Simulation summary

Compound & Case & Theory & Remark & Result \\
\hline
As_Si substitution at a Si dangling-bond site with two N and one O neighbours, near the Si2N2O/Si(001) interface & at a depth of 3.4 Å in amorphous Si2N2O from interface 2 & TASK & one site in one model; one charge is only metastable; the same calculation in HSE06 missed its lab check & thermodynamic transition level ε(0/-1) relative to the Si valence band maximum 1.81 eV \\
H_i close to the Si(111)–Si3N4 boundary & 3.1 Å from interface 2 in a-Si3N4, bonded to 2 Si for q = +1 and to 1 Si for q = -1 & DFT-HSE06 & one site in one model; one charge is only metastable; includes a wider rearrangement of the stack; not converged with the cell's size; its depth differs with its charge; this method missed its lab check & thermodynamic transition level ε(+1/-1) relative to the Si valence band maximum 1.35 eV; E_CBM(Si) − ε(+1/-1) -0.22 eV; ε(+1/-1) − E_VBM, a-Si3N4 2.68 eV; depth of the (+1/-1) defect level below the conduction band edge of amorphous Si3N4 1.77 eV \\